Computed values

GGA-PBEsol predicts that a two-dimensional crystal of Y₃I₂Cl (remark: doubtful: the cell and its end members may not have kept one structure) has an enthalpy of mixing from the two-dimensional end members YCl and YI of the same structure type of -4.804 meV atom⁻¹.